1. bare Co(0001), surface Co atom (bonded to 9 Co, and to C of the adsorbate; 0.1 Å above the adsorbate-free surface's top heavy atom; one of 3 alike) beside the adsorbed product of the step Mo(CO)6 → Mo(CO)5* + CO*, coverage 1.19 per nm²: r2SCAN ΔSCF on r2SCAN+rVV10 geometries (remark: its lab check passed, but had no case like this; its calibration, in a metal, may not carry over; the product may have lower forms; about the mean of a spin-split line) core-level Co 2p3/2 binding energy (from the Fermi level, calibrated to one measured line) 778.31 eV
2. pristine CoSi2(111) terminated by a complete Si–Co–Si triple layer, surface Co atom (bonded to 7 Si, and to Ti of the adsorbate; 0.5 Å below the adsorbate-free surface's top heavy atom) beside intact adsorbed TiI4, coverage 0.91 per nm²: r2SCAN ΔSCF on r2SCAN+rVV10 geometries (remark: its lab check passed, but had no case like this; partly dissociated, with a bond stretched by over 18%; its calibration, in a metal, may not carry over; at best metastable, as a reacted form is lower) core-level Co 2p3/2 binding energy (from the Fermi level, calibrated to one measured line) 778.83 eV